First-principles data

Q: What does DFT-r2SCAN give for an O atom (bonded to 2 In and 1 Ga; 2.79 Å from the defect) at interstitial H (charge -1; as H on metal; nearest metals Ga at 1.6 Å, In at 2.3 Å, Zn at 2.7 Å, Ga at 3.0 Å and Ga at 3.0 Å) in low-density non-crystalline InGaZnO4 (mass density 4.75 g/cm³) (remark: such values missed their lab check; a learned potential made the glass; usually not the lowest form at this charge; includes a lasting rearrangement of the glass)?
A: The ¹⁷O QCC (C_Q) is 4.98 MHz and the asymmetry η_Q of the quadrupole coupling tensor is 0.42.